ordered AlAs0.4Sb0.6 (R-3m, #166) (-2% uniaxial deformation along [0001]) was studied in r2SCAN, where its cell parameter a equals 3.869 angstrom, its lattice constant c equals 48.95 angstrom, its ρ equals 5.103 g/cm³, its average nearest-neighbor distance equals 2.718 angstrom, its shortest bond length from Al to its first coordination sphere equals 2.640 angstrom and its maximum first-shell bond length around aluminum equals 2.883 angstrom.
manganese indium nitride (Mn2InN) (P63/mmc, #194) was studied in PBEsol+DMFT (remark: not the ground state), where its theoretical band gap equals 0.00 eV.
Within AM05, Pt2Si (diplatinum silicide) (P63/mmc, #194) is found to have a N(E) within ~0.2 eV of E_F of 0.380 states/eV per atom.
Within r2SCAN, the Zn-Ni compound ZnNi5 (Cmmm, #65) is found to have a cell parameter a of 3.518 angstrom, a cell length b of 10.54 angstrom, a lattice constant c of 3.508 angstrom, a ρ of 9.165 g/cm³, an average nearest-neighbor distance of 2.457 angstrom and a minimum distance from Ni to any other atom of 2.444 angstrom.
Within PBEsol, the Ba-Ag compound BaAg2 (P6/mmm, #191) is found to have a wavenumber of the lowest-lying optical phonon at the Brillouin zone centre (negative if imaginary) of 68.79 cm-1.
ordered Mg0.5Zn0.5S (R3m, #160) was studied in r2SCAN, where its static k value equals 7.5.
Within PBEsol, ordered CdSi0.5Ge0.5P1.5Sb0.5 (P1, #1) is found to have a directional harmonic mean hole mass ⟨1/m_h*⟩⁻¹ of 0.154 m_0.
Within PBEsol, Ca2CdO3 (P-3m1) is found to have a directional harmonic mean hole mass ⟨1/m_h*⟩⁻¹ of 0.793 m_0, a G_VRH of 63.01 GPa, a modulus of elasticity (Hill average) of 161.7 GPa, a single-crystal elastic constant C11 of 217.7 GPa and a single-crystal elastic constant C12 of 82.06 GPa.